{"formula": "wurtzite-structure ZnO with 2.08% cation-site occupancy by zirconium and 2.08% charge-compensating metal-site vacancies", "case": "cell and ions relaxed to zero stress, single Zn₄₆ZrO₄₈ SQS cell", "xc": "HSE06", "remark": "this method missed its lab check", "computed bandgap energy (counting any defect levels) [eV]": 2.33}
{"formula": "tetragonal silica (SiO₂)", "sg": "P4₁2₁2", "case": "tetragonal α-cristobalite, [010] shear on (001) planes, relaxed in all other stresses", "xc": "r²SCAN", "remark": "past the peak, where the crystal may have given way", "normal strain ε_n across the shear plane at γ = 7% [%]": 5.4}
{"formula": "surface reaction SiH₃Cl(ads) → SiH₂Cl(ads) + H(ads) on Co/Si-terminated CoSi(100) initially covered with 8.5 Cl adatoms per nm²", "case": "1.17 nm² of surface per periodic cell", "xc": "rev-vdW-DF2", "remark": "not checked against measurements; the surface itself rearranges; an adsorbed state may be short-lived; the layer rearranges into a higher form than its reference, and a lower one may exist", "energy change of the surface reaction, each species adsorbed on its own [eV]": 0.37}
{"formula": "additional O adatom on Rh(211) already carrying 7.9 O atoms/nm²", "case": "1.78 nm² of surface per periodic cell", "xc": "rev-vdW-DF2", "remark": "the layer rearranges into a higher form than its reference, and a lower one may exist", "nearest surface Rh distance from adsorbate O [Å]": 1.97}
{"formula": "cubic boron arsenide", "sg": "F4̄3m", "case": "Be on the B site (Be_B), defect charge of -1", "xc": "r²SCAN", "remark": "such values missed their lab check, which had only other elements; one k-point can split like atoms by about 0.3 eV", "B 1s binding-energy shift from the defect-free crystal in the initial-state approximation (average of 11 atoms 3.4 Å from the defect center) [eV]": -0.44}
{"formula": "cubic ruthenium monosilicide (RuSi)", "sg": "Pm3̄m", "case": "strained along the (110) plane normal, no lateral cell relaxation", "xc": "r²SCAN", "remark": "past the first instability in r2SCAN", "energy relative to the unstrained structure at 27% tensile strain [meV per atom]": 585.4}
{"formula": "hexagonal La2O3", "sg": "P-3m1", "case": "Sc on La's site, charge -1, spin 1/2, about Cs symmetry, nucleus: La with 7 O at 2.32 to 2.75 Å, 3.98 Å from the atom with the most spin, mean of 2 alike", "xc": "HSE06", "remark": "the cell is far too small for this state", "∫(ρ↑ − ρ↓) dV over the atom's Voronoi cell [electrons]": 0.005, "d-orbital spin population in the atom's PAW sphere [electrons]": 0.003, "f component of the site's PAW-sphere spin magnetisation [electrons]": 0.002}
{"formula": "amorphous Si3N4 with 4.3 F and 4.3 NH per nm²", "case": "etch step (*N)SiF3 + CF4(g) → *N(CF3) + SiF4(g) (CF4 breaking the last Si-N back bond; once the site has reacted with 2 HF), at the Si that starts bonded to F at 1.57, F at 1.58, F at 1.58 and N at 1.67 Å, whose 1.67 Å bond breaks, 1.16 nm² cell", "xc": "HSE06-D3(BJ)//r2SCAN+rVV10", "remark": "r2SCAN+rVV10 missed its lab check on barriers; a structure isn't fully relaxed; its edge-sharing tetrahedra may be unusually reactive; its electronic state is in doubt; one patch of a glass that a learned potential made; one site of one small amorphous model; the surface is metastable, as it has a lower form", "energy barrier from the adsorbed reactants to the transition state [eV]": 4.04, "TS energy relative to isolated reactants [eV]": 3.78, "energy barrier for the back reaction from the adsorbed product complex [eV]": 4.50, "overall energy barrier (largest increase from any state to a subsequent one, including desorption) [eV]": 4.04}
{"formula": "4H-SiC", "sg": "P63mc", "case": "Mg on Si's site next to N on C's site, 4H polytype, charge 0, spin 1/2, on the hexagonal site of C and the quasi-cubic site of Si, about C1 symmetry, nucleus: C with 3 Si at 1.85 to 1.87 Å and 1 Mg at 2.18 Å, with the most spin", "xc": "PBEsol on HSE06 geometries", "carbon-13 contact hyperfine coupling [MHz]": 25.1, "anisotropic ¹³C HFC A_aniso (A∥ = A_iso + 2A_aniso) [MHz]": 34.2, "∫(ρ↑ − ρ↓) dV over the atom's Voronoi cell [electrons]": 0.367}
{"formula": "AlF₃ adsorbed on an aluminum-terminated Al₃Ta(110) slab precovered with 8.6 carbon atoms per nm²", "case": "1.4 nm² of surface per periodic cell", "xc": "optB88-vdW//rev-vdW-DF2", "remark": "the same calculation in rev-vdW-DF2 missed its lab check on clean surfaces; the surface itself rearranges; the layer rearranges into a lower form than its reference; the layer has a lower arrangement that the search missed; may include a further rebuilding of the surface", "chemisorption or physisorption energy (negative if bound) [eV]": -3.04}
{"formula": "TS1 along the solution-phase (water) Si-Si bond-cleavage path of Si(SiH₃)(OH)₂-SiH₃, a Si cluster model, by HF", "case": "4 further explicit waters, etchant at 1 mol/L, associative path; at this point: Si-F forms", "xc": "ωB97M-V/SMD//B3LYP-D4", "Wiberg bond order (WBO) of the silicon–silicon bond to the leaving group": 0.94, "q_IAO(central Si) [e]": 1.08, "partial charge on the leaving silicon from intrinsic atomic orbital analysis [e]": 0.36, "Si-F Wiberg bond order (forming bond)": 0.13}
{"formula": "Mo3Al", "sg": "Pm-3n", "case": "free-standing 0.64 nm diameter [110] nanowire, 15 atoms per repeat, as Al4Mo11", "xc": "r²SCAN", "mean relative bond-length change Δd/d_0 on relaxing the ideal bulk-truncated structure [%]": -2.7, "maximum internuclear distance across the wire [Å]": 5.2}